First-principles data

Within rev-vdW-DF2, the monoclinic intermetallic Co2Cu(001) surface (P2/m) (slab thickness = 12.1 Å) (remark: doubtful: it includes the strain energy of another functional's geometry) is found to have a surface energy per unit area of 1.94 J m⁻².